SrPd7Se16O40 in P-1 by HSE06+D3 -> formation energy -0.74 eV per atom
AlCo₄Mn₃ in #139 by r²SCAN+rVV10 -> largest atomic moment 2.99 μB, magnetisation 1.55 T, size of the spin polarisation at Fermi level 92 %, lead of parallel spins over the best other order 100 meV per magnetic atom
Cd₃MgTe₄ in #215, H at an interstitial site (Hᵢ) by the study of a defect (r²SCAN+rVV10, against HSE06's band edges) -> defect's formation energy in mid-gap, under the growth that favours it 2.07 eV
TaNb6Al in Cmmm by r²SCAN -> density 8.97 g/cm³, energy above competing phases 47 meV/atom, cohesive energy 6.33 eV/atom, states at Fermi level 1.08 per eV per atom
ZnNiPt2O6 in R3 by r²SCAN (remark: the magnetic order is undecided) -> magnetic moment 0.20 μB per atom
beta-Mg₂₄Y₅(111) by r²SCAN -> surface energy 0.91 J/m²
InSbTe₃ in #160 by r²SCAN+rVV10 -> bulk modulus 30 GPa
CdMnPd₂ in #139 by r²SCAN -> largest atomic moment 4.24 μB, magnetisation 0.00 T, size of the spin polarisation at Fermi level 0.00 %, lead of parallel spins over the best other order -43 meV per magnetic atom